{"formula": "CaReSiO5", "sg": "No. 15", "case": "(2 0 -1) slab", "xc": "r²SCAN", "remark": "perhaps lowered by a distortion", "surface formation energy [J m⁻²]": 1.5}
{"formula": "Na4SiTe4", "sg": "No. 215", "case": "(3 1 0) slab", "xc": "r²SCAN", "surface formation energy [J m⁻²]": 0.1}